Calculated properties

| compound | system | functional | remark | result |
|---|---|---|---|---|
| gaseous ethylene (C2H4) | C atom (bonded to 2 H and C; one of 2 alike), single molecule in vacuum | r2SCAN on r2SCAN+rVV10 geometries | - | ground-state q_Bader(C) 0.07 e; final-state Bader charge of C, including the core-hole charge -1.19 e |
| product complex of the gas-phase ligand exchange Rh(hfac)(CO)2 + Al(CH3)3 → Rh(CH3)(CO)2 + Al(hfac)(CH3)2 | singlet; hfac: hexafluoroacetylacetonate | r2SCAN-D4//ωB97X-D3(BJ) | not checked against measurements | H_rel (298 K, separated reactants as zero) -161.0 kJ/mol |